First-principles data

- cubic InP (No. 216), Bi on P's site at the P core of the 90° Shockley partial, Burgers vector 1/6⟨112⟩, line along ⟨110⟩, glide plane (111), core structure: glide set, with the double-period reconstruction, one defect per 16.7 Å of line: HSE06 on r²SCAN geometries (remark: not checked against measurements) lowest-formation-energy charge state in the dislocation core, EF at midgap 0.00 e, ground-state charge of the defect in bulk material away from the dislocation, EF at the middle of the band gap 0.00 e